Computed values

DFT (r2SCAN) predicts that Tb2O2Te (I4/mmm) has a highest longitudinal-optic (LO) polar mode frequency of 556 1/cm.
r²SCAN and HSE06 predicts that Y3RuO7 (C2221) has a highest longitudinal-optic (LO) polar mode frequency of 779 1/cm.
DFT (r2SCAN) predicts that Y$_2$Ti$_4$O$_{11}$ (C2/c) has a highest longitudinal-optic (LO) polar mode frequency of 851 1/cm.
r²SCAN and r²SCAN+rVV10 gives RhSbSe$_4$ (C2/m) a highest longitudinal-optic (LO) polar mode frequency of 262 1/cm.
DFT (r2SCAN) gives Zn$_2$TaN$_3$ (Cmc2$_1$) a highest longitudinal-optic (LO) polar mode frequency of 847 1/cm.
r²SCAN+U and HSE06 gives V3Mo(PO4)6 (P1) a highest longitudinal-optic (LO) polar mode frequency of 1205 1/cm.
r²SCAN+U and HSE06 gives MnAl2TeO8 (Cmmm) a highest longitudinal-optic (LO) polar mode frequency of 875 1/cm.
r²SCAN and r²SCAN+rVV10 gives SiAsSe3 (R-3) a highest longitudinal-optic (LO) polar mode frequency of 421 1/cm.
r²SCAN and r²SCAN+rVV10 gives MgSb$_2$Se$_4$ (C2/m) a highest longitudinal-optic (LO) polar mode frequency of 279 1/cm.
r²SCAN and HSE06 gives CuAl2O4 (I41/amd) a highest longitudinal-optic (LO) polar mode frequency of 859 1/cm.
r²SCAN+U and HSE06 predicts that SrMgCr(PO$_4$)$_2$ (P$\bar{1}$) has a highest longitudinal-optic (LO) polar mode frequency of 1175 1/cm.
DFT (r2SCAN) gives Cu$_2$Ta$_4$O$_{11}$ (C2/c) a highest longitudinal-optic (LO) polar mode frequency of 896 1/cm.
r²SCAN and r²SCAN+rVV10 predicts that Ga$_2$Se$_5$ (I4/m) has a highest longitudinal-optic (LO) polar mode frequency of 271 1/cm.
DFT (r2SCAN) predicts that SmZnPO (R$\bar{3}$m) has a highest longitudinal-optic (LO) polar mode frequency of 547 1/cm.
r²SCAN and r²SCAN+rVV10 predicts that CuInSiTe$_4$ (I$\bar{4}$) has a highest longitudinal-optic (LO) polar mode frequency of 360 1/cm.
DFT (r2SCAN) predicts that olivine Tm$_2$ZnS$_4$ has a highest longitudinal-optic (LO) polar mode frequency of 372 1/cm.
DFT (r2SCAN) gives CsNa$_2$Cl$_3$·2H$_2$O (C2/c) a highest longitudinal-optic (LO) polar mode frequency of 3585 1/cm.
DFT (r2SCAN) gives Ca$_3$In$_2$P$_4$ (Pnnm) a highest longitudinal-optic (LO) polar mode frequency of 348 1/cm.
DFT (r2SCAN) gives BiGaO$_2$S (P4mm) a highest longitudinal-optic (LO) polar mode frequency of 524 1/cm.
DFT (r2SCAN) gives potassium monouranate (I4/mmm) a highest longitudinal-optic (LO) polar mode frequency of 782 1/cm.
r²SCAN+U and PBEsol+U gives cerium(III) vanadium(III) oxide (P2$_1$/c) a highest longitudinal-optic (LO) polar mode frequency of 649 1/cm.
r²SCAN and r²SCAN+rVV10 predicts that GaAlTe$_3$ (Cc) has a highest longitudinal-optic (LO) polar mode frequency of 363 1/cm.
r²SCAN and HSE06 predicts that In$_2$IrO$_6$ (Pnnm) has a highest longitudinal-optic (LO) polar mode frequency of 749 1/cm.
DFT (r2SCAN) predicts that BaAu$_2$F$_8$ (I$\bar{4}$) has a highest longitudinal-optic (LO) polar mode frequency of 640 1/cm.